Computed values

When the reaction Ir(MeCp)(chd)* → Ir(cyclo[C(CH2)CHCHCHCH])(chd)* + H* on Ir(211) precovered with 7.7 CO per nm² (1.82 nm² cell, chd: 1,3-cyclohexadiene) is calculated with harmonic transition-state theory on rev-vdW-DF2 (remark: this method missed its lab check on clean surfaces' barriers; an adsorbate's ring lies on the surface, and has nearly left its metal; may be too fast, as any rise to the separated fragments isn't counted), the log10 of the forward rate constant in s⁻¹ at 200 °C is 8.5, the log10 of the forward rate constant in s⁻¹ at 300 °C is 9.2 and the log10 of the forward rate constant in s⁻¹ at 400 °C is 9.7.